crystal  space group  case  functional  remark  result
CdBr2  -  sheet, lattice fixed to that of HgBr2  LDA  doubtful  reciprocal of the direction-averaged inverse hole effective mass 1.179 m_e
cubic PbCsBr3  -  sheared by +1.8% between the [001] and [110] axes  CHGNet 0.3.0 (machine-learned potential)  -  strain energy 0.074 meV/atom; shear stress 0.029 GPa
monoclinic NbTe2  C2/m, monoclinic  +1.6% biaxial strain parallel to (001), zero out-of-plane strain  r²SCAN+D3(BJ)  -  mean NN distance 2.749 Å; shortest bond length from Te to its first coordination sphere 2.672 Å; longest Te–X distance (X = first-shell neighbor) 2.920 Å
tetragonal Sn2FeNiSm  I-4m2, tetragonal  -  r2SCAN  -  mean density of states in a window of roughly ±0.2 eV centred on EF 1.284 states/eV per atom; DOS spin polarization near EF 36.89 %; maximum atom-resolved spin moment 5.325 Bohr magnetons